Simulation summary

According to transition-state theory on rev-vdW-DF2//r2SCAN+rVV10, trimethylgallium adsorbed on amorphous Al2O3 with 7.2 OH per nm² (1.11 nm² cell, gas at 10 Pa) (remark: not checked against measurements; includes a surface proton's move; one patch of a glass that a learned potential made; the slab has a lower form) has a common logarithm of the fraction of sites occupied by the intact molecule at equilibrium at 250 °C, disregarding reactions of -4.9.

According to harmonic transition-state theory on optB88-vdW//rev-vdW-DF2, the reaction tmeda* → CH3N(CH2)CH2CH2N(CH3)CH3* + H* on Al/Ni-terminated NiAl(110) (tmeda: tetramethylethylenediamine) (remark: the same calculation in rev-vdW-DF2 missed its lab check on barriers) has a log10 k_fwd (s⁻¹) at 200 °C of -0.5, a log10 k_fwd (s⁻¹) at 300 °C of 1.8, a log10 k_fwd (s⁻¹) at 400 °C of 3.5, a log10 of the reverse rate constant in s⁻¹ at 300 °C, per site at unit coverages of 5.4 and a log10 of the reaction probability per gas-surface collision at 300 °C of -4.1.